First-principles data

Task: estimate the r2SCAN+D3(BJ) result for C14H9I (Pnma) (at 3 GPa) (remark: doubtful).
Answer: harmonic mean of the directional hole effective masses 2.076 m_0

Task: estimate the optB88-vdW result for CdZnSnO4 (Pmma) (-1% uniaxial strain along [001]) (remark: doubtful).
Answer: harmonic mean of the directional hole effective masses 3.247 m_0

Task: estimate the AK13 result for Zn4S2SeTe (Aem2) (remark: doubtful).
Answer: harmonic mean of the directional hole effective masses 0.555 m_0

Q: What does MGGAC give for cubic Hf3N4 (No. 220) (+1.2% uniaxial strain along [111])?
A: The harmonic mean of the directional hole effective masses is 0.527 m_0.

Task: estimate the HLE17 result for GeSeSn2Te2 (No. 156).
Answer: harmonic mean of the directional hole effective masses 0.332 m_0

Q: What does rVV10 give for C12H12N2Te2 (No. 2)?
A: The harmonic mean of the directional hole effective masses is 1.100 m_0.

Q: What does LDA (VWN) give for KRbLa2O4 (P-6m2)?
A: The harmonic mean of the directional hole effective masses is 1.637 m_0.

Q: What does DFT-r2SCAN give for CaMgRb2Sb2 (No. 115) (remark: doubtful)?
A: The harmonic mean of the directional hole effective masses is 0.888 m_0.